Simulation summary

PBEsol on HSE06 geometries predicts that an Au-for-Al substitution in AlN (charge -1, spin 1/2, about C3v symmetry, nucleus: N with 4 Al at 1.91 Å, 3.05 Å from the atom with the most spin) has an isotropic ¹⁴N hyperfine coupling a of 9.94 MHz, an axial ¹⁴N hyperfine coupling b (A∥ = a + 2b) of 2.14 MHz, a quadrupole coupling eQVzz/h of ¹⁴N of 0.24 MHz and a net spin on the atom (in its Voronoi cell) of 0.046 electrons.